Calculated properties

RbKAg2Cl6 in P-1, #2, under 2 GPa pressure by DFT-r2SCAN => longest distance from K to its first shell of neighbours 3.566 Å, change in volume -10.90 %